* YMg2Co9 intermetallic in No. 166: r²SCAN N(E_F) 0.66 per eV per atom
* MoNi6Zn intermetallic in No. 25: r²SCAN N(E_F) 0.74 per eV per atom
* Hf9Mo4B (hafnium molybdenum boride) in No. 194: r²SCAN N(E_F) 0.57 per eV per atom
* Ta2Nb3Mo3 intermetallic in No. 71: r²SCAN N(E_F) 0.74 per eV per atom
* Sr2Au4Sn3Bi intermetallic in No. 115: r²SCAN N(E_F) 0.38 per eV per atom
* MgPtTe in F-43m: r²SCAN N(E_F) 0.13 per eV per atom
* ZrNbRh6 intermetallic in No. 194: r²SCAN N(E_F) 0.71 per eV per atom
* TlAgI3 in P21/m: r²SCAN+rVV10 N(E_F) 0.41 per eV per atom
* Mg15V in P-6m2: r²SCAN N(E_F) 0.33 per eV per atom
* Ta3Fe4Ga in R-3m: r²SCAN N(E_F) 0.40 per eV per atom
* HfNb2Ga4 intermetallic in No. 139: r²SCAN N(E_F) 0.23 per eV per atom
* La3PdAu3 intermetallic in No. 44: r²SCAN N(E_F) 0.73 per eV per atom
* AgCu2IrCl8 (silver copper iridium chloride) in No. 2: r²SCAN+U N(E_F) 0.52 per eV per atom
* Y2Cu3Ga5 in P-4m2: r²SCAN N(E_F) 0.31 per eV per atom
* Pd7Se2 (palladium selenide) in No. 14: r²SCAN N(E_F) 0.48 per eV per atom
* Ni4Pd5Pt2 intermetallic in No. 12: r²SCAN N(E_F) 0.77 per eV per atom
* LaY2In intermetallic in No. 123: r²SCAN N(E_F) 0.64 per eV per atom
* K2YPaSe4 in P2/m: r²SCAN+rVV10 N(E_F) 0.39 per eV per atom
* Ba7AgSb2O2 in I4/mmm: r²SCAN+rVV10 N(E_F) 0.16 per eV per atom
* Ni9SbAs2 in No. 123: r²SCAN N(E_F) 0.82 per eV per atom
* CaLa3Ru in Cm: r²SCAN N(E_F) 0.89 per eV per atom
* Mn2TiSe3 in Pm: r²SCAN+rVV10 N(E_F) 0.34 per eV per atom
* HfTiSi4 in Amm2: r²SCAN N(E_F) 0.19 per eV per atom
* W5CrIr6 intermetallic in No. 71: r²SCAN N(E_F) 0.44 per eV per atom